Task: estimate the DFT (r2SCAN) result for monoclinic ScO₂ (scandium dioxide) (C2/m).
Answer: minimum Sc–neighbor distance d_min 2.111 Å